When the oxygen vacancy complexed with substitutional silicon on the zirconium site in baddeleyite (zirconia) (charge +1, spin 1/2, on the O site with 3 Zr at a mean 2.09 Å, about C1 symmetry, nucleus: Zr with 6 O at 2.04 to 2.35 Å, 3.82 Å from the atom with the most spin) is calculated with PBEsol on HSE06 geometries (remark: hardly checked against measurements for such a metal; this charge is never the stable one; much of the isotropic part may be the PAW potential's error; the isotropic part is numerically unsure by about 3 MHz; the orbital term is left out, and may be large; the isotropic part lacks core polarization), the isotropic ⁹¹Zr hyperfine coupling a is -131 MHz.